First-principles data

Formula; Symmetry; System; Functional; Remark; Result
Ca6AuZn5; Cmmm; -; PET-OMat-S (machine-learned potential); -; formation energy -0.33 eV per atom
Ir5Pt (110) surface; P4/mmm; 7.7 Å thick film; HISS; doubtful; density of states within about 0.2 eV of the Fermi level 1.077 states/eV per atom
Co4AgSe8; I-4m2; neutral Se interstitial (Se_i), supercell size: 26 atoms, reference: pure elements; DFT (LDA); doubtful: it includes the strain energy of another functional's geometry; formation energy 0.15 eV
YCu3P2; P-3m1; Zn replacing Cu (Zn_Cu) (7-fold site), doped with 8.33% zinc; DFT-PBEsol; doubtful: the cells may differ in a second way, such as a distortion that only some of them made, so their differences needn't come from the stated change; density of states within about 0.4 eV of the Fermi level 0.204 states/eV per atom
4Ha-TaSe2; -; Nb replacing Ta (Nb_Ta) (site 1 of 3), sublattice concentration 1/12; r²SCAN+D3(BJ); -; "lattice constant a 3.448 Å; lattice constant c 25.63 Å; mean distance from the doped site to its 6 nearest neighbours 2.599 Å; change in volume per atom -0.026 %"
CaLaCuTe3 (110) surface; P21/m; 7.7 Å thick film; MACE-MPA-0 (machine-learned potential); -; surface energy 0.39 J/m²
WMoS4; -; neutral Mo vacancy (V_Mo) in a sheet, supercell size: 24 atoms, reference: pure elements; SCAN+rVV10; -; formation energy 7.19 eV
SrCaY4S8; R3m; neutral S vacancy (V_S) (next to 1 Sr and 3 Y), supercell of 28 atoms; DFT-HSE06; -; "computed widest gap near the Fermi level 2.316 eV; computed gap between filled and empty levels 1.020 eV"
InGa4PAs4 (11-20) surface; R3m; 8.1 Å thick film; vdW-DF3-opt1; doubtful: it includes the strain energy of another functional's geometry; surface energy 0.68 J/m²
ScHf5N6; C2/m; neutral Hf vacancy (V_Hf) (site 3 of 3), supercell size: 36 atoms, reference: pure elements; DFT-HSE06; doubtful: it includes the strain energy of another functional's geometry; formation energy 1.68 eV
HfIrGa5; P4/mmm; neutral Ga antisite on the Ir site (Ga_Ir), supercell size: 28 atoms, reference: pure elements; DFT (LDA); doubtful: it includes the strain energy of another functional's geometry; formation energy 2.37 eV
Hf2Zr2S5O; Cm; -; DFT-PBEsol; -; density of states within about 0.4 eV of the Fermi level 0.381 states/eV per atom